Computed values

crystal & symmetry & method & remark & result \\
\hline
Ti₃RuZn₄ & P4/mmm & r2SCAN & - & formation energy from the elements -0.28 eV atom⁻¹ \\
NaTe & P1̄ & PBEsol & without LO-TO splitting & highest optical phonon frequency at Γ 175 cm^-1 \\
H₂Sb₂ZrO₆ & P3̄m1 & LDA & doubtful: it relaxed to a cell whose proportions differ from the given one's by over 8% & hole eff. mass (directional harmonic avg.) 1.993 m_0 \\
LuSi (lutetium monosilicide) & Cmcm & HSE12s+SOC & - & density of states within about 0.2 eV of the Fermi energy 0.384 states/eV per atom; Fermi-surface average of v_F 5.917 10⁵ m/s \\